First-principles data

formula; space group; theory; result; experiment
NaPtAs; Cmcm, #63; r²SCAN; "density 8.34 g/cc; cohesion energy 3.78 eV/atom; total DOS at the Fermi energy 0.25 per eV per atom"; -
LiDyS2; R-3m; vdW-DF3-opt2; density 4.85 g/cc; -
ZrTi3Rh4; Cmmm, #65; r²SCAN; "density 8.73 g/cc; cohesion energy 5.99 eV/atom; total DOS at the Fermi energy 0.923 per eV per atom"; -
FeTi2VO7; Cc; r2SCAN+U; "density 4.34 g/cc; energy relative to the most stable decomposition products 169 meV atom⁻¹"; -
NiMnCr2O6; R3, #146; r²SCAN; "density 5.47 g/cc; energy relative to the most stable decomposition products 14 meV atom⁻¹; cohesion energy 5.27 eV/atom"; -
CoTeO4; P21/c, #14; r2SCAN+rVV10; "density 6.30 g/cc; energy relative to the most stable decomposition products 27 meV atom⁻¹; cohesion energy 4.35 eV/atom"; -
lead(II) selenate (PbSeO4); I41/a, #88; r²SCAN; "density 6.75 g/cc; energy relative to the most stable decomposition products 11 meV atom⁻¹; cohesion energy 3.82 eV/atom"; PbSeO4 (P21/c): density 6.37 g/cm³ (293 K)
RbYbPt5; P4/mmm, #123; r²SCAN; "density 13.42 g/cc; cohesion energy 4.83 eV/atom; total DOS at the Fermi energy 1.12 per eV per atom"; -